Calculated properties

| Compound | System | Theory | Remark | Core-level Co 2p3/2 binding energy (from the Fermi level, calibrated to one measured line) [eV] |
|---|---|---|---|---|
| bare CoSi2(111), ending in a Si-Co-Si trilayer | surface Co atom (bonded to 7 Si, and to O and Ru of the adsorbate; 0.7 Å below the adsorbate-free surface's top heavy atom) beside reacted RuO4 (split into O3Ru (on Co and Si) and O (on Co and Si)), coverage 0.91 per nm² | PBEsol ΔSCF on r²SCAN+rVV10 geometries | its lab check passed, but had no case like this; its calibration, in a metal, may not carry over; other products may be lower | 778.15 |
| adsorbate-free Co(0001) | surface Co atom (bonded to 9 Co, and to C of the adsorbate; 0.4 Å above the adsorbate-free surface's top heavy atom) beside intact adsorbed 1,3-dimethylimidazol-2-ylidene, surface concentration Γ = 1.19 nm⁻² | RPBE ΔSCF on r²SCAN+rVV10 geometries | its lab check passed, but had no case like this; its calibration, in a metal, may not carry over; about the mean of a spin-split line | 778.27 |